{"compound": "aqueous conversion of [Zr(C3H2O4)2(H2O)4] (square antiprismatic, singlet, ligand bound by 4 carboxyl O) to [Zr(C3H2O4)2(H2O)3] (capped trigonal prismatic, singlet, ligand bound by 4 carboxyl O)", "system": "balanced by liquid water; ligand, in any protonation state: malonate", "method": "ωB97M-V/SMD//B3LYP-D4 with no outer waters", "remark": "not checked against measurements", "ΔG°(25 °C) [kJ/mol]": -4.0}
{"compound": "aqueous conversion of [Sb(C2H4NO2)(OH)2(H2O)] (roughly square pyramidal, singlet, ligand bound by 1 amine N and 1 carboxyl O) to [Sb(C2H5NO2)(OH)3] (seesaw, singlet, ligand bound by 1 carboxyl O, protonated at amine N)", "system": "balanced by liquid water; ligand, in any protonation state: glycinate", "method": "ωB97M-V/SMD//B3LYP-D4 with no outer waters", "remark": "not checked against measurements", "ΔG°(25 °C) [kJ/mol]": -5.7}
{"compound": "aqueous conversion of [Co(C4H4O5)(H2O)3] (octahedral, quartet, ligand bound by 1 alcohol OH and 2 carboxyl O, protonated at coordinated alcohol O) to [Co(C4H4O5)(H2O)4] (octahedral, quartet, ligand bound by 2 carboxyl O, protonated at alcohol O)", "system": "balanced by liquid water; ligand, in any protonation state: L-malate", "method": "PBE0-D3(BJ)/SMD//B3LYP-D4 with no outer waters", "remark": "not checked against measurements", "ΔG°(25 °C) [kJ/mol]": 21.1}
{"compound": "aqueous conversion of [In(C4H4NO2)(H2O)5]²⁺ (octahedral, singlet, ligand bound by 1 amide N) to [In(C4H4NO2)(H2O)6]²⁺ (pentagonal bipyramidal, singlet, ligand bound by 1 amide N)", "system": "balanced by liquid water; ligand, in any protonation state: succinimidate", "method": "ωB97M-V/SMD//B3LYP-D4 with no outer waters", "remark": "not checked against measurements", "ΔG°(25 °C) [kJ/mol]": 20.9}